Simulation summary

Compound, Symmetry, System, Method, Remark, Result, measured
diamond cubic Si, Fd-3m, N on Si's site, HSE06, this method missed its lab check, (+1/0) donor level above the valence band 0.38 eV; (+1/0) donor level below the conduction band 0.76 eV; (0/-1) acceptor level above the valence band 0.92 eV; (0/-1) acceptor level below the conduction band 0.22 eV, "Si (Fd-3m): defect level below the conduction band = 0.19 eV (for N, donor, off-center substitutional), defect level below the conduction band = 0.045 eV (for N, donor, implanted nitrogen)"
Ti on W's site beside an adatom of H in free-standing monolayer 2H-WSe2, -, -, rev-vdW-DF2, depends on the cell's size; the same atoms are lower as another defect; such values missed their lab check, (+1/0) donor level above the valence band -0.22 eV; (+1/0) donor level below the conduction band 1.81 eV; vacuum-aligned ε(+1/0) -5.53 eV, -
Se-substitutional Au in freestanding ML InSe, -, -, r²SCAN+rVV10, the same atoms are lower as another defect; such values missed their lab check, (+1/0) donor level above the valence band 1.24 eV; (+1/0) donor level below the conduction band 0.83 eV; vacuum-aligned ε(+1/0) -5.03 eV, -
CuAu-ordered GaAlAs2, -, "Sn-on-Ga substitution (Sn_Ga), an ordered alloy", DD-RSH-CAM, not converged with the cell's size; a lower state may be missing; a charge may not be stable; this method missed its lab check, (+1/0) donor level above the valence band 1.92 eV; (+1/0) donor level below the conduction band 0.12 eV; (0/-1) acceptor level above the valence band 2.00 eV; (0/-1) acceptor level below the conduction band 0.03 eV, -
4H-silicon carbide, "P6_3mc, #186", N interstitial defect (N_i), DD-RSH-CAM, a lower state may be missing; this method missed its lab check, (+1/0) donor level above the valence band 1.09 eV; (+1/0) donor level below the conduction band 2.25 eV; (0/-1) acceptor level above the valence band 2.22 eV; (0/-1) acceptor level below the conduction band 1.11 eV, -
zinc blende aluminum arsenide, -, Te-on-As substitution (Te_As), r²SCAN with HSE06 band edges + a hydrogenic model with r²SCAN's band mass, this method missed its lab check, (+1/0) donor level above the valence band 2.05 eV; (+1/0) donor level below the conduction band 0.04 eV, -
h-boron nitride, -, As-on-N substitution (As_N), DD-RSH-CAM, -, (+1/0) donor level above the valence band 1.26 eV; (+1/0) donor level below the conduction band 5.47 eV; (0/-1) acceptor level above the valence band 5.81 eV; (0/-1) acceptor level below the conduction band 0.92 eV; (-1/-2) double acceptor level above the valence band 6.41 eV; (-1/-2) double acceptor level below the conduction band 0.32 eV, -
o-hafnia, "Pca2_1, #29", Au interstitial defect (Au_i), HSE06, "a lower state may be missing; spin-orbit coupling matters here, and is left out; the carriers may be the host's own; less sure for a partly filled d or f shell; the host's gap may be too narrow; this method missed its lab check", (+3/+1) transition level above the valence band 1.68 eV; (+3/+1) transition level below the conduction band 4.40 eV; (+1/-1) transition level above the valence band 3.50 eV; (+1/-1) transition level below the conduction band 2.58 eV, -
wurtzite AlN, P63mc, "Hg on Al's site, in its lowest form at each charge", DD-r²SCAN, not checked against measurements, (+1/0) donor level above the valence band 1.06 eV; pressure coefficient of ε(+1/0) − EV -2 meV/GPa; pressure coefficient of EC − ε(+1/0) 45 meV/GPa, -
beta-gallium(III) oxide, -, "Cl-on-O substitution complexed with a N-on-O substitution (Cl_O–N_O), in its lowest form at each charge", r²SCAN, the pair may not be bound; its two charges lie on unlike sites or axes; not checked against measurements, (+2/+1) double donor level above the valence band 0.23 eV; pressure coefficient of ε(+2/+1) − EV -16 meV/GPa; pressure coefficient of EC − ε(+2/+1) 61 meV/GPa, -
α-Al2O3, R-3c, "C on Al's site next to N on O's site, in its lowest form at each charge", DD-r²SCAN, not checked against measurements, (0/-2) transition level above the valence band 6.53 eV; pressure coefficient of ε(0/-2) − EV 32 meV/GPa; pressure coefficient of EC − ε(0/-2) 19 meV/GPa, -
β-Si3N4, P63/m, "Ge on N's site, on the N site with 3 Si neighbours at a mean 1.73 Å, net spin 1 μB at charge 0 and 0 μB at charge -1, in a metastable form at charge -1", r²SCAN, one charge is never the lowest (negative U); this method missed its lab check, (0/-1) acceptor level above the valence band 3.57 eV; (0/-1) acceptor level below the conduction band 1.41 eV, -
free-standing 1T-HfSe2 monolayer with Se at the Hf site, -, -, r²SCAN+rVV10 + SOC, such values missed their lab check, (0/-2) transition level above the valence band 1.03 eV; (0/-2) transition level below the conduction band -0.25 eV; vacuum-aligned ε(0/-2) -4.68 eV, -
wurtzite gallium(III) nitride, -, "Pd-on-Ga substitution (Pd_Ga), net spin 2 μB at charge +1 and 3 μB at charge 0", HSE06, -, (+1/0) donor level above the valence band 0.55 eV; (+1/0) donor level below the conduction band 2.66 eV, -
free-standing 1T-SnS2 monolayer with Be at the Sn site, -, -, r²SCAN+rVV10 + SOC, such values missed their lab check, (0/-2) transition level above the valence band 1.85 eV; (0/-2) transition level below the conduction band 0.11 eV; vacuum-aligned ε(0/-2) -5.26 eV, -
wurtzite BeO, P63mc, Zr on Be's site, DD-RSH-CAM, less sure for a partly filled d or f shell; a charge may not be stable; the host's gap may be too wide, (0/-1) acceptor level above the valence band 9.68 eV; (0/-1) acceptor level below the conduction band 2.00 eV; (-1/-2) double acceptor level above the valence band 9.87 eV; (-1/-2) double acceptor level below the conduction band 1.80 eV, -
zirconium dioxide, "P4_2/nmc, #137", Nb-on-Zr substitution (Nb_Zr), G0W0@r²SCAN + r²SCAN relaxation energies, less sure for a partly filled d or f shell; the host's gap may be too narrow; not converged with the cell's size; not checked against measurements, (+1/0) donor level above the valence band 4.21 eV, -
argutite (germania), -, Mg interstitial defect (Mg_i), DD-RSH-CAM + a hydrogenic model with r²SCAN's band mass, a lower state may be missing; the host's gap may be too wide; this method missed its lab check, (+2/+1) double donor level above the valence band 5.15 eV; (+2/+1) double donor level below the conduction band 0.09 eV; (+1/0) donor level above the valence band 5.21 eV; (+1/0) donor level below the conduction band 0.02 eV, -
PZT 50/50, "R3m, #160", Ni interstitial defect (Ni_i), G0W0@r²SCAN + r²SCAN relaxation energies, a lower state may be missing; less sure for a partly filled d or f shell; the host's gap is unsure; not converged with the cell's size; not checked against measurements, (+4/+3) transition level above the valence band 0.74 eV; (+3/+2) triple donor level above the valence band 1.14 eV; (+2/+1) double donor level above the valence band 2.38 eV; (+1/0) donor level above the valence band 3.34 eV, -
rhombohedral germanium monotelluride, -, Cl-on-Te substitution (Cl_Te), HSE06 + a hydrogenic model with r²SCAN's band mass, "spin-orbit coupling matters here, and is left out; this method missed its lab check", (+1/0) donor level above the valence band 0.73 eV; (+1/0) donor level below the conduction band 0.00 eV, -
P on S's site beside a vacancy of S in the same plane in free-standing monolayer 2H-MoS2, -, -, HSE06, such values missed their lab check, (+1/0) donor level above the valence band -0.17 eV; (+1/0) donor level below the conduction band 2.39 eV; vacuum-aligned ε(+1/0) -6.54 eV; (0/-1) acceptor level above the valence band 0.83 eV; (0/-1) acceptor level below the conduction band 1.39 eV; vacuum-aligned ε(0/-1) -5.55 eV, -
extra Ca atom in OSG (SiCOH) in which one quarter of the bridges are CH2, -, mean over cells' lowest sites, DD-PBE0 on r²SCAN geometries, not checked against measurements; the glass is a bond-switching model, (+2/0) transition level above the valence band 5.19 eV, -
zinc blende ZnSe, "F-43m, #216", Si interstitial defect (Si_i), DD-RSH-CAM, a lower state may be missing; a charge may not be stable; this method missed its lab check, (+2/+1) double donor level above the valence band 1.92 eV; (+2/+1) double donor level below the conduction band 1.16 eV; (+1/0) donor level above the valence band 2.00 eV; (+1/0) donor level below the conduction band 1.08 eV; (0/-1) acceptor level above the valence band 2.81 eV; (0/-1) acceptor level below the conduction band 0.27 eV, -
quartz (silicon dioxide), "P3_221, #154", "B interstitial defect (B_i), in its lowest form at each charge", HSE06, a doubtful state; not checked against measurements, (+3/+1) transition level above the valence band 2.55 eV, -